First-principles data

Task: estimate the DFT-PBEsol result for cubic Ba₂EuBiO₆ [Fm3̄m, no. 225].
Answer: PBEsol bandgap without the f bands for the valence state in the Hubbard-I approximation 2.4 eV

Q: What does DFT-PBEsol give for monoclinic BaEu₂HfO₆ [C2/m, no. 12]?
A: The PBEsol bandgap without the f bands for the valence state in the Hubbard-I approximation is 3.8 eV.

Task: estimate the DFT-PBEsol result for orthorhombic Eu₂Pd₅AuH [Pmmm, no. 47].
Answer: PBEsol bandgap without the f bands for the valence state in the Hubbard-I approximation 0.0 eV

Task: estimate the DFT-PBEsol result for orthorhombic Yb₂NiCu [Amm2, no. 38].
Answer: PBEsol bandgap without the f bands for the valence state in the Hubbard-I approximation 0.0 eV

Q: What does DFT-PBEsol give for rhombohedral U₂AsP [R3̄m, no. 166]?
A: The PBEsol bandgap without the f bands for the valence state in the Hubbard-I approximation is 0.0 eV.

Task: estimate the DFT-PBEsol result for trigonal U₂PN₂ [P3̄m1, no. 164].
Answer: PBEsol bandgap without the f bands for the valence state in the Hubbard-I approximation 0.0 eV

Q: What does DFT-PBEsol give for M-YbTaO₄?
A: The PBEsol bandgap without the f bands for the valence state in the Hubbard-I approximation is 4.1 eV.

Task: estimate the DFT-PBEsol result for orthorhombic USi [Imma, no. 74].
Answer: PBEsol bandgap without the f bands for the valence state in the Hubbard-I approximation 0.0 eV

Q: What does DFT-PBEsol give for cubic EuTe [F4̄3m, no. 216]?
A: The PBEsol bandgap without the f bands for the valence state in the Hubbard-I approximation is 2.7 eV.

Q: What does DFT-PBEsol give for hexagonal EuPdAs [P6₃/mmc, no. 194]?
A: The PBEsol bandgap without the f bands for the valence state in the Hubbard-I approximation is 0.0 eV.

Task: estimate the DFT-PBEsol result for Bi2ScU3Te3 [P63/mcm].
Answer: PBEsol bandgap without the f bands for the valence state in the Hubbard-I approximation 0.0 eV

Task: estimate the DFT-PBEsol result for monoclinic Sm₂Mg₅Ni₂Cd [C2/m, no. 12].
Answer: PBEsol bandgap without the f bands for the valence state in the Hubbard-I approximation 0.0 eV

Q: What does DFT-PBEsol give for CeYSc2O6 [Pmn21]?
A: The PBEsol bandgap without the f bands for the valence state in the Hubbard-I approximation is 4.5 eV.

Task: estimate the DFT-PBEsol result for SmInSn2 [P4/mmm].
Answer: PBEsol bandgap without the f bands for the valence state in the Hubbard-I approximation 0.0 eV

Q: What does DFT-PBEsol give for orthorhombic Cm₂Mn₂Ga [Immm, no. 71]?
A: The PBEsol bandgap without the f bands for the valence state in the Hubbard-I approximation is 0.0 eV.

Q: What does DFT-PBEsol give for triclinic SmMoTe₅ [P1̄, no. 2]?
A: The PBEsol bandgap without the f bands for the valence state in the Hubbard-I approximation is 0.0 eV.

Task: estimate the DFT-PBEsol result for tetragonal Li₆SmRh [P4mm, no. 99].
Answer: PBEsol bandgap without the f bands for the valence state in the Hubbard-I approximation 0.0 eV

Q: What does DFT-PBEsol give for monoclinic Tb₂Ir₂CuBe [C2/m, no. 12]?
A: The PBEsol bandgap without the f bands for the valence state in the Hubbard-I approximation is 0.0 eV.

Task: estimate the DFT-PBEsol result for YbOI [P4/nmm].
Answer: PBEsol bandgap without the f bands for the valence state in the Hubbard-I approximation 3.2 eV

Task: estimate the DFT-PBEsol result for Be4UN4 [I4/m].
Answer: PBEsol bandgap without the f bands for the valence state in the Hubbard-I approximation 0.0 eV

Task: estimate the DFT-PBEsol result for orthorhombic La₃SmAl₂ [Fmm2, no. 42].
Answer: PBEsol bandgap without the f bands for the valence state in the Hubbard-I approximation 0.0 eV